1. freestanding (001)-oriented film of TiO2 in the α-PbO2 structure (Pbcn, 2 cation layers thick), indexed on a 4.5 × 5.5 × 4.9 Å cell, bare: PBEsol on r2SCAN+rVV10 geometries (remark: not checked against measurements; the film left that phase as it relaxed, and what it became depends on the search; these methods wrongly put other TiO2 phases below rutile) energy relative to the bulk rutile (P42/mnm) phase 609.4 meV per cation